* Ni3Sb2 (Ibam): PBEsol θ_D^el 248.8 K